According to r2SCAN+rVV10, SrV2O6 (space group No. 12) has an average sound velocity vm of 2.16 km/s, a maximum speed of sound in any direction of 6.88 km/s, a minimum sound velocity over all directions of 0.73 km/s, a longitudinal acoustic impedance of the polycrystalline aggregate of 15.4 MRayl and a Cahill's glass limit of the phonon thermal conductivity at 300 K of 0.79 W/(m K). According to r2SCAN+U, FeAl2CrO6 (space group No. 146) has an average sound velocity vm of 5.86 km/s, a maximum speed of sound in any direction of 9.75 km/s, a minimum sound velocity over all directions of 4.87 km/s, a longitudinal acoustic impedance of the polycrystalline aggregate of 43.5 MRayl and a Cahill's glass limit of the phonon thermal conductivity at 300 K of 1.66 W/(m K). At the DFT-PBEsol level, LaRu2AsP (space group P4/nmm) (remark: metallic, and in good metals electrons carry most of the heat) shows an average sound velocity vm of 2.92 km/s, a maximum speed of sound in any direction of 6.21 km/s, a minimum sound velocity over all directions of 1.94 km/s, a longitudinal acoustic impedance of the polycrystalline aggregate of 40.6 MRayl and a Cahill's glass limit of the phonon thermal conductivity at 300 K of 0.78 W/(m K). At the r2SCAN+rVV10 level, KInTe2 (space group No. 140) shows an average sound velocity vm of 1.84 km/s, a maximum speed of sound in any direction of 3.49 km/s, a minimum sound velocity over all directions of 1.49 km/s, a longitudinal acoustic impedance of the polycrystalline aggregate of 14.2 MRayl and a Cahill's glass limit of the phonon thermal conductivity at 300 K of 0.32 W/(m K). According to DFT (r2SCAN), RhIrO4 (space group No. 14) (remark: metallic, and in good metals electrons carry most of the heat) has an average sound velocity vm of 3.65 km/s, a maximum speed of sound in any direction of 7.99 km/s, a minimum sound velocity over all directions of 1.78 km/s, a longitudinal acoustic impedance of the polycrystalline aggregate of 63.1 MRayl and a Cahill's glass limit of the phonon thermal conductivity at 300 K of 1.26 W/(m K). At the DFT (r2SCAN) level, Th2ReOs3 (space group R-3m) (remark: metallic, and in good metals electrons carry most of the heat) shows an average sound velocity vm of 1.80 km/s, a maximum speed of sound in any direction of 4.41 km/s, a minimum sound velocity over all directions of 1.22 km/s, a longitudinal acoustic impedance of the polycrystalline aggregate of 69.3 MRayl and a Cahill's glass limit of the phonon thermal conductivity at 300 K of 0.53 W/(m K). At the r2SCAN+rVV10 level, CsInSn2Te6 (space group P1) shows an average sound velocity vm of 1.42 km/s, a maximum speed of sound in any direction of 2.65 km/s, a minimum sound velocity over all directions of 0.85 km/s, a longitudinal acoustic impedance of the polycrystalline aggregate of 12.4 MRayl and a Cahill's glass limit of the phonon thermal conductivity at 300 K of 0.24 W/(m K). At the DFT (r2SCAN) level, Zn2TcO4 (space group No. 44) shows an average sound velocity vm of 3.43 km/s, a maximum speed of sound in any direction of 6.59 km/s, a minimum sound velocity over all directions of 2.35 km/s, a longitudinal acoustic impedance of the polycrystalline aggregate of 39.7 MRayl and a Cahill's glass limit of the phonon thermal conductivity at 300 K of 1.17 W/(m K). According to DFT-PBE, ThSiS (space group No. 129) (remark: metallic, and in good metals electrons carry most of the heat) has an average sound velocity vm of 2.96 km/s, a maximum speed of sound in any direction of 5.45 km/s, a minimum sound velocity over all directions of 2.32 km/s, a longitudinal acoustic impedance of the polycrystalline aggregate of 35.8 MRayl and a Cahill's glass limit of the phonon thermal conductivity at 300 K of 0.67 W/(m K). At the DFT (r2SCAN) level, Ti2TaC2 (space group No. 12) (remark: metallic, and in good metals electrons carry most of the heat) shows an average sound velocity vm of 4.51 km/s, a maximum speed of sound in any direction of 7.46 km/s, a minimum sound velocity over all directions of 3.35 km/s, a longitudinal acoustic impedance of the polycrystalline aggregate of 56.4 MRayl and a Cahill's glass limit of the phonon thermal conductivity at 300 K of 1.27 W/(m K). According to r2SCAN+rVV10, RaSrAt4 (space group No. 6) has an average sound velocity vm of 1.15 km/s, a maximum speed of sound in any direction of 2.19 km/s, a minimum sound velocity over all directions of 0.87 km/s, a longitudinal acoustic impedance of the polycrystalline aggregate of 12.9 MRayl and a Cahill's glass limit of the phonon thermal conductivity at 300 K of 0.17 W/(m K). At the DFT (r2SCAN) level, LuVB4 (space group No. 65) (remark: metallic, and in good metals electrons carry most of the heat) shows an average sound velocity vm of 5.69 km/s, a maximum speed of sound in any direction of 8.46 km/s, a minimum sound velocity over all directions of 4.69 km/s, a longitudinal acoustic impedance of the polycrystalline aggregate of 62.4 MRayl and a Cahill's glass limit of the phonon thermal conductivity at 300 K of 1.62 W/(m K).